F6 Si1 Zn1 (space group R-3) (at T = 300 K) was studied in DFT (r2SCAN), where its phonon frequency below which 50% of the heat is carried equals 60 cm-1 and its phonon frequency below which 90% of the heat is carried equals 168 cm-1.
Within r²SCAN+rVV10, Ba2 S8 Sn3 (space group C2/m) (at T = 300 K) is found to have a phonon frequency below which 50% of the heat is carried of 32 cm-1 and a phonon frequency below which 90% of the heat is carried of 89 cm-1.
Within DFT (r2SCAN), Ba1 Cr1 Cu1 Se3 (space group P2_1/m) (at T = 600 K) is found to have a phonon frequency below which 50% of the heat is carried of 35 cm-1 and a phonon frequency below which 90% of the heat is carried of 101 cm-1.
Within DFT (r2SCAN), MgB2C2 (space group Pnnm) (at 600 K) is found to have a phonon frequency below which 50% of the heat is carried of 486 cm-1 and a phonon frequency below which 90% of the heat is carried of 883 cm-1.
Within r²SCAN+rVV10, GeSbTe3 (space group R-3) (at 300 K) is found to have a phonon frequency below which 50% of the heat is carried of 26 cm-1 and a phonon frequency below which 90% of the heat is carried of 62 cm-1.
Within DFT (r2SCAN), Hf2 O6 Ti1 (space group P4_2/mnm) (at T = 600 K) is found to have a phonon frequency below which 50% of the heat is carried of 72 cm-1 and a phonon frequency below which 90% of the heat is carried of 264 cm-1.
Mn1 Te4 Zn3 (space group P-43m) (at T = 600 K) was studied in r²SCAN+rVV10, where its phonon frequency below which 50% of the heat is carried equals 28 cm-1 and its phonon frequency below which 90% of the heat is carried equals 73 cm-1.
Mg6Ge2Si (space group Immm) (at 300 K) was studied in DFT (r2SCAN), where its phonon frequency below which 50% of the heat is carried equals 80 cm-1 and its phonon frequency below which 90% of the heat is carried equals 211 cm-1.
Na2 O3 Sn1 (space group C2/c) (at T = 300 K) was studied in DFT (r2SCAN), where its phonon frequency below which 50% of the heat is carried equals 79 cm-1 and its phonon frequency below which 90% of the heat is carried equals 199 cm-1.
Mn1 Ni1 O6 Te1 (space group P4_2nm) (at T = 300 K) was studied in r²SCAN+U, where its phonon frequency below which 50% of the heat is carried equals 93 cm-1 and its phonon frequency below which 90% of the heat is carried equals 179 cm-1.
pyrite-type MgTe2 (space group Pa-3) (at 300 K) was studied in r²SCAN+rVV10, where its phonon frequency below which 50% of the heat is carried equals 55 cm-1 and its phonon frequency below which 90% of the heat is carried equals 84 cm-1.
Cu2 Mg1 S2 Se2 Si1 (space group C2) (at T = 600 K) was studied in DFT (r2SCAN), where its phonon frequency below which 50% of the heat is carried equals 31 cm-1 and its phonon frequency below which 90% of the heat is carried equals 63 cm-1.
Bi2 Co2 Nb1 Sc1 (space group Pmn2_1) (at T = 600 K) was studied in DFT (r2SCAN), where its phonon frequency below which 50% of the heat is carried equals 61 cm-1 and its phonon frequency below which 90% of the heat is carried equals 103 cm-1.
Within DFT (r2SCAN), Cu1 S3 Ta1 (space group Pnma) (at T = 300 K) is found to have a phonon frequency below which 50% of the heat is carried of 40 cm-1 and a phonon frequency below which 90% of the heat is carried of 89 cm-1.
zincblende CdTe (space group F-43m) (at T = 300 K) was studied in r²SCAN+rVV10, where its phonon frequency below which 50% of the heat is carried equals 26 cm-1 and its phonon frequency below which 90% of the heat is carried equals 56 cm-1.
O1 S1 Th1 (space group P4/nmm) (at T = 300 K) was studied in DFT (r2SCAN), where its phonon frequency below which 50% of the heat is carried equals 60 cm-1 and its phonon frequency below which 90% of the heat is carried equals 302 cm-1.